Computed values

## C9H14Br2N4 (P21/m)
r2SCAN+rVV10 results
E(VB) − E(VB−1): 0.00 eV

## RbTl2TaBr8 (P2/m, No. 10)
r2SCAN+rVV10 results
E(VB) − E(VB−1): 0.42 eV

## C20H5F5 (P-1, No. 2)
r2SCAN+rVV10 results
E(VB) − E(VB−1): 0.06 eV

## Sr2LaSbO6 (P2_1/c, No. 14)
DFT (r2SCAN) results
E(VB) − E(VB−1): 0.00 eV

## Ba2ZnO2F2 (I4/mmm, No. 139)
DFT (r2SCAN) results
E(VB) − E(VB−1): 1.49 eV

## Fr4CdAs2 (R-3m)
r2SCAN+rVV10 results
E(VB) − E(VB−1): 0.31 eV

## ZnTiSb(PO4)3 (R3c, No. 161)
DFT (r2SCAN) results
E(VB) − E(VB−1): 0.22 eV

## Na4Ge2Se5 (P-1, No. 2)
r2SCAN+rVV10 results
E(VB) − E(VB−1): 0.00 eV